DFT results

- Cs2NiInO4 [Cmc21]: r2SCAN+U density 5.04 g/cm³, energy above competing phases 68 meV/atom